Simulation summary

BaSrCaFeSe6 [#131] by HSE06 hybrid DFT -> calculated band gap 0.0 eV
SbB3N4 [#8] by HSE06 hybrid DFT -> calculated band gap 0.6 eV
Sn2Ge11Si [#160] by GFN1-xTB (tight binding) -> calculated band gap 0.0 eV
BaMgSeSO8 [#146] by mBJ -> calculated band gap 6.9 eV